DFT results

r²SCAN gives CaAg in Pnma a colour CIELAB (L*) of 87, a colour CIELAB (a*) of -1, a colour CIELAB (b*) of 1 and a colour CIELAB (C*) of 2.

r²SCAN predicts that CeIr₃Si₂ in P6/mmm has a field gradient Vzz (Si) of -3.09 ×10²¹ V/m² and a field gradient's asymmetry (Si) of 0.00.